Simulation summary

[HSE06@PBE] trigonal RbKGeF₆ (P3m1), (112̄0) slab, 5.9 Å thin film: VBM depth below vacuum = 9.37 eV